Calculated properties

ωB97M-V without VV10//ωB97X-D3(BJ) run on gaseous SiCpF2, name: (cyclopentadienyl)difluorosilicon finished: dipole moment = 1.90 D